| crystal | symmetry | case | method | remark | result |
|---|---|---|---|---|---|
| clean Si(001)-(2×1) with a top layer of Ge | - | reaction Si (second layer) + Ge (top layer) → Si (top layer) + Ge (second layer) (direct exchange between the top two layers; the two bonded atoms swap places directly, with no adatom or vacancy to help), 2.36 nm² cell | RPBE//r2SCAN+rVV10 | not checked against measurements | activation energy Ea 1.45 eV; barrier for the reverse reaction 1.06 eV; overall energy barrier (largest rise from any state to a later one) 1.45 eV |
| aqueous Ga-N scission with HBr as the etching species (Ga(OH)₂(H₂O)-NH₂ cluster for GaN) | - | 3 further explicit waters, etchant at 1 mol/L, its parts already together, a path on which the metal first binds the new group | LC-ωPBE-D3(BJ)/SMD//B3LYP-D4 | this method missed its lab check; the change with temperature is unreliable; the metal has fewer neighbors than in many solids, so may react far more easily than its film; the metal may hold too few waters; ωB97M-V's barriers on metals are below measured ones | log10 k (Eyring, per bond, k in s⁻¹, 80 °C, 1 M preassociated etchant) 6.4 |
| InGaZnO4 | P2/m | Li on Zn's site next to Sn on In's site, with its cations ordered, in its lowest form at each charge | HSE06 hybrid DFT | the pair may not be bound; the supercell may bias an open shell's anisotropy; not checked against measurements | ∂E^f/∂ε_biax, (001) plane, tensile ε > 0, q = +1, EF = VBM 78 meV/%; strain coefficient of the formation energy for uniaxial stress along [100], tension positive, charge state q = +1, EF = VBM 20 meV/% |
| gaseous RuH(PF3)3 | - | name: hydridotris(trifluorophosphine)ruthenium | ωB97M-V without VV10//ωB97X-D3(BJ) | - | dipole moment μ 1.92 D |